DFT results

When the (11-20) face of As4Ga4InN (space group R3m, No. 160) (slab thickness = 7.8 Å) is calculated with r2SCAN meta-GGA, the surface energy is 0.65 J/m2.